First-principles data

[r2SCAN with HSE06 band edges] AgMgAsO4 (space group I-4), Si on As's site, in equilibrium with the phases into which the crystal would decompose (remark: further charges may be stable): defect formation energy at mid-gap = 1.19 eV
[r2SCAN+rVV10 with HSE06 band edges] orthorhombic lithium selenoindate, vacant indium site, growth conditions most conducive to defect formation (remark: further charges may be stable): defect formation energy at mid-gap = 2.48 eV
[r2SCAN+rVV10 with HSE06 band edges] In4As3P (space group P-43m), native arsenic interstitial, growth conditions most conducive to defect formation (remark: further charges may be stable): defect formation energy at mid-gap = 2.62 eV
[r2SCAN with HSE06 band edges] magnesium silver antimonide (space group I-4c2), magnesium-site chromium, growth conditions most conducive to defect formation (remark: further charges may be stable): defect formation energy at mid-gap = 0.69 eV
[r2SCAN with HSE06 band edges] tetragonal SrHfO3 (space group I4/mcm), Cl on O's site, site 4a at 0 0 0.25, in the growth that favours it most (remark: The perfect crystal gains by a distortion that a defect or a carrier set off in another calculation, so it is probably unstable at 0 K, and these numbers are for the undistorted form): defect formation energy at mid-gap = 0.66 eV
[r2SCAN with HSE06 band edges] CaLu2O4 (space group Pnma), antisite lutetium on the calcium sublattice, growth conditions most conducive to defect formation: defect formation energy at mid-gap = -1.12 eV
[r2SCAN with HSE06 band edges] Na2Ge3P3 (space group C2/m), interstitial hydrogen, growth conditions most conducive to defect formation: defect formation energy at mid-gap = 1.18 eV
[r2SCAN with HSE06 band edges] CuInSeS (space group Cc), selenium-site fluorine, growth conditions most conducive to defect formation: defect formation energy at mid-gap = 0.95 eV
[r2SCAN+rVV10 with HSE06 band edges] 2H-tungsten(IV) selenide, selenium-site silicon, growth conditions most conducive to defect formation: defect formation energy at mid-gap = 2.42 eV
[r2SCAN+rVV10 with HSE06 band edges] In4Se3 (space group Pnnm), In vacancy, site 4g at 0.1 0.43 0, in the growth that favours it most: defect formation energy at mid-gap = 0.49 eV
[r2SCAN with HSE06 band edges] In2S3 (space group R-3c), Tm on In's site, in the growth that favours it most: defect formation energy at mid-gap = 0.31 eV
[r2SCAN with HSE06 band edges] Al2CS (space group I-42d), interstitial hydrogen, growth conditions most conducive to defect formation: defect formation energy at mid-gap = 0.93 eV